Calculated properties

When the Fe3Sr2O3Se2 (010) surface (Pbam, #55) (outermost layer Se, subsurface Sr, from the bulk band edges) is calculated with r2SCAN meta-GGA, the ionization energy is 3.3 eV.
We ran HSE06 hybrid DFT on the (10-11) surface of Sr2H3I (P-3m1) (ending in half a plane of H over H and Sr2I, from the bulk band edges) and found that its ionization energy is 4.3 eV.